First-principles data

## Ru6Zn2SiGe3 (I4mm)
PBEsol results
formation enthalpy: -0.28 eV/atom

## HfIr2Cu intermetallic (P4/mmm, No. 123)
LDA results
formation enthalpy: -0.60 eV/atom